Computed values

formula  symmetry  method  result
FeNi$_{3}$Pd  P-1  EAM (force field)  isotropic shear modulus μ (Hill approximation) 50.17 GPa; Hill Young's modulus E$_{H}$ 135.1 GPa; Poisson's ratio from the Hill-averaged bulk and shear moduli 0.347; polycrystalline longitudinal elastic wave velocity v$_{l}$ 4.772 km/s; transverse elastic wave velocity in the polycrystal 2.310 km/s; Debye temperature (elastic) 338.1 K
monoclinic Ta2V2GaGe  C2/m, No. 12  PET-OMat-S (machine-learned potential)  isotropic shear modulus μ (Hill approximation) 88.49 GPa; Hill Young's modulus E$_{H}$ 228.4 GPa; E$_{mix}$ (ref. TaVGa and TaVGe, both Imma) -8.896 meV atom⁻¹; Poisson's ratio from the Hill-averaged bulk and shear moduli 0.291; polycrystalline longitudinal elastic wave velocity v$_{l}$ 5.238 km/s; transverse elastic wave velocity in the polycrystal 2.845 km/s
Ga$_{4}$ScZr  Imm2  PET-OMAD-S (machine-learned potential)  isotropic shear modulus μ (Hill approximation) 55.80 GPa; Hill Young's modulus E$_{H}$ 139.7 GPa; Poisson's ratio from the Hill-averaged bulk and shear moduli 0.252; polycrystalline longitudinal elastic wave velocity v$_{l}$ 5.011 km/s; transverse elastic wave velocity in the polycrystal 2.887 km/s; Debye temperature (elastic) 370.0 K
Pd$_{2}$Sn  P-62m  PET-OMAD-S (machine-learned potential)  isotropic shear modulus μ (Hill approximation) 48.70 GPa; Hill Young's modulus E$_{H}$ 131.7 GPa; C$_{11}$ 235.4 GPa; C$_{12}$ 138.8 GPa; C$_{13}$ 118.9 GPa; C$_{33}$ 156.9 GPa
Ir$_{4}$Ru  R-3m  PET-OMAD-S (machine-learned potential)  isotropic shear modulus μ (Hill approximation) 255.8 GPa; Hill Young's modulus E$_{H}$ 624.7 GPa; C$_{11}$ 736.2 GPa; C$_{12}$ 204.2 GPa; C$_{13}$ 183.9 GPa; C$_{33}$ 745.5 GPa
Ga$_{2}$In$_{3}$N$_{5}$  R3m  GFN1-xTB (tight binding)  isotropic shear modulus μ (Hill approximation) 36.40 GPa; Hill Young's modulus E$_{H}$ 95.44 GPa; C$_{11}$ 133.9 GPa; C$_{12}$ 58.42 GPa; C$_{13}$ 55.79 GPa; C$_{33}$ 150.6 GPa
CoV$_{5}$  Cmmm  PET-OMat-S (machine-learned potential)  isotropic shear modulus μ (Hill approximation) 51.67 GPa; Hill Young's modulus E$_{H}$ 142.0 GPa; Poisson's ratio from the Hill-averaged bulk and shear moduli 0.374; polycrystalline longitudinal elastic wave velocity v$_{l}$ 6.163 km/s; transverse elastic wave velocity in the polycrystal 2.761 km/s; Debye temperature (elastic) 396.3 K
Al$_{6}$Cu$_{3}$NiPt$_{6}$  I4mm  PET-OMat-S (machine-learned potential)  isotropic shear modulus μ (Hill approximation) 49.92 GPa; Hill Young's modulus E$_{H}$ 134.2 GPa; frequency of the highest optical mode at Γ in the computed cell 403.7 cm⁻¹; E$_{mix}$ (ref. Pt$_{3}$Cu$_{2}$Al$_{3}$ and Pt$_{3}$Ni$_{2}$Al$_{3}$, both P4mm) -14.94 meV atom⁻¹; Poisson's ratio from the Hill-averaged bulk and shear moduli 0.344; polycrystalline longitudinal elastic wave velocity v$_{l}$ 4.296 km/s
CaMg5Ag2  Immm  PET-OMat-S (machine-learned potential)  isotropic shear modulus μ (Hill approximation) 17.30 GPa; Hill Young's modulus E$_{H}$ 44.94 GPa; Poisson's ratio from the Hill-averaged bulk and shear moduli 0.299; polycrystalline longitudinal elastic wave velocity v$_{l}$ 4.232 km/s; transverse elastic wave velocity in the polycrystal 2.268 km/s; Debye temperature (elastic) 264.1 K
Rh$_{3}$Ru$_{4}$  P6$_{3}$/m  PET-OMat-S (machine-learned potential)  isotropic shear modulus μ (Hill approximation) 141.4 GPa; Hill Young's modulus E$_{H}$ 361.9 GPa; C$_{11}$ 475.1 GPa; C$_{12}$ 164.5 GPa; C$_{13}$ 163.1 GPa; C$_{33}$ 535.2 GPa
HfZrCSb  P-3m1  MACE-MPA-0 (machine-learned potential)  isotropic shear modulus μ (Hill approximation) 79.34 GPa; Hill Young's modulus E$_{H}$ 205.3 GPa; C$_{11}$ 256.1 GPa; C$_{12}$ 114.5 GPa; C$_{13}$ 123.4 GPa; C$_{33}$ 257.6 GPa
AuCuO$_{4}$Rb$_{10}$Te$_{2}$  I4/mmm  MACE-MPA-0 (machine-learned potential)  isotropic shear modulus μ (Hill approximation) 9.98 GPa; Hill Young's modulus E$_{H}$ 25.73 GPa; frequency of the highest optical mode at Γ in the computed cell 620.4 cm⁻¹; E$_{mix}$ (ref. Rb$_{5}$CuO$_{2}$Te and Rb$_{5}$AuO$_{2}$Te, both P4/mmm) 0.029 meV atom⁻¹; Poisson's ratio from the Hill-averaged bulk and shear moduli 0.290; polycrystalline longitudinal elastic wave velocity v$_{l}$ 2.941 km/s